First-principles data

formula, symmetry, case, functional, remark, E_vac − E_CBM [eV], experiment
W2S3Se, Cm, "sheet, 2 layers", HSE06@PBE, doubtful, 3.41, -
In3PAsSb, Imm2, "(010) surface, 6.5 Å film", DFT (PBEsol), -, 4.59, -
AgCl, -, "(001) film, about 11 Å thick", r2SCAN+rVV10, -, 4.06, -
Pb₃Sn₂SeTe₄, I4mm, "(100) face, 4.5-Å-thick slab", DFT (PBEsol), -, 3.66, -
InGaNAs, -, "(11-20) film, about 8 Å thick, orientation given in the ordered crystal's axes, with phosphorus in place of the outermost arsenic", PBE+D3, -, 4.65, -
MgO, Fm-3m, "(001) surface, 10.5 Å film", PBE0@PBE, -, 0.98, MgO (Fm-3m): electron affinity 1.2 eV
CuPt-ordered Ga₂PAs, -, "(11-20) face, 8.0-Å-thick slab", r2SCAN meta-GGA, -, 4.00, -
alpha-SnO, -, "sheet, 1-layer-thick film", rev-vdW-DF2, -, 2.57, "SnO (P4/nmm): electron affinity 3.8 eV (printed film about 4 nm thick, UPS)"
δ-GaSe, P63mc, "sheet, 1 layer", DFT-LDA, -, 4.22, GaSe (phase not stated): electron affinity 3.35 eV
Ge₄Si, C2/m, "(100) face, H-passivated thin film, t = 5.8 Å", DFT (PBE), -, 3.40, -
Ga₂O₃, -, "(100) film, thickness ~12 Å, In replacing the outermost Ga atoms", PBEsol+D3(BJ), -, 4.62, -
scheelite-type CaMoO₄, -, "(001) face, 8.5-Å-thick slab", DFT (PBE), -, 3.93, -
HfO2, Pca21, "(100) surface, 10.5 Å film", HSE06@PBE, -, 2.35, HfO2 (phase not stated): electron affinity 2.7 eV
TaWS₄, Cm, "sheet, 1-layer-thick film", DFT-LDA, -, 5.87, -
MoSi₃C₄, P3m1, "(11-20) face, 6.2-Å-thick slab", WC, -, 4.76, -
ZrSnS₂Se₂, Pm, "sheet, 1-layer-thick film", HSE06 hybrid DFT, doubtful, 6.11, -
Ge3STe2, Cm, "(010) surface, 8.1 Å film", DFT (PBEsol), -, 4.10, -
PbSi₃C₄, P3m1, "(11-20) face, 8.1-Å-thick slab", DFT (PBEsol), -, 4.08, -
LiMgN, -, "(101) film, thickness ~12 Å, Ag replacing the outermost Li atoms", SCAN, -, 2.89, -
InGaS3, R32, "(10-10) surface, 7.3 Å film", HSE06@PBE, -, 4.66, -
Al₂TeSe, -, sheet, DFT (PBEsol), doubtful, 3.74, -
ScNbCo₂Sb₂, R3m, "(11-20) face, 8.3-Å-thick slab", DFT-LDA, -, 4.31, -
Si2CGe, P3m1, "(11-20) surface, 3.5 Å film", DFT (PBEsol), -, 4.52, -
Sb₄SSeTe₄, Pm, "sheet, 2L", r2SCAN+D4, doubtful, 5.06, -
PbO, Pmn2₁, "sheet, 2L", HSE06@PBE, -, 2.52, -
Na₅Cl₃I₂, C2/m, "(100) face, 18.4-Å-thick slab", DFT (PBEsol), -, 3.13, -
WSeTe, Pm, "sheet, 2 layers", HSE06@PBE, -, 3.30, -
Hf₂ZrS₂Se₄, Cm, "sheet, 2L", HSE06@PBE, -, 4.73, -
BP, P6₃/mmc, "sheet, 2L", HSE06 hybrid DFT, -, 4.55, -
Mg4Se3Te, Cm, "(010) surface, 4.3 Å film", DFT (PBEsol), -, 3.25, -
Sb2STe2, -, sheet, DFT (PBEsol), doubtful, 4.88, -
Sc₅InN₆, C2/m, "(100) face, 6.8-Å-thick slab", DFT-LDA, -, 3.09, -